{"compound": "Hf4Se", "space_group": "I-42d", "system": "(100) surface, 4.1 Å film", "method": "HSE06 hybrid DFT", "remark": "doubtful: it includes the strain energy of another functional's geometry", "surface energy [J/m2]": 1.8}
{"compound": "(010)-oriented Fe5Ni surface", "space_group": "C2/m, #12", "system": "film thickness 14.6 Å", "method": "HSE06 hybrid DFT", "remark": "not the ground state", "net magnetic moment [μB/atom]": 2.6}